Calculated properties

Q: What does HSE06-D3(BJ)//r2SCAN+rVV10 give for the reaction O-Zr(C5H5)(NMe2)2* + H2 → O-ZrH(C5H5)(NMe2)* + HNMe2 (co-reactant's ligand exchange; following O-H* + ZrCp(NMe2)3 → O-Zr(C5H5)(NMe2)2* + HNMe2; the grafted Zr is bonded to one O of the surface) on (101) face of α-cristobalite (SiO2) bearing 4.9 single silanols (≡Si–OH) per square nanometre (1.63 nm² cell) (remark: not checked against measurements; includes a rearrangement after desorption; other bonds change too)?
A: The ΔE for desorption of the volatile product is -0.30 eV.

Q: What does RPBE//r2SCAN+rVV10 give for the etch step (*N)3SiF + HF(g) + NH3(g) → (*N)2SiF2 + *NH + NH3(g) (HF breaking the Si-N back bond, with NH3 as the proton's relay) on β-Si3N4(10-10) with 4.5 NH2 and 4.5 NH per nm² (1.32 nm² cell) (remark: not checked against measurements; a better way to the gas may need less)?
A: The energy required to desorb the volatile reaction product is 0.06 eV.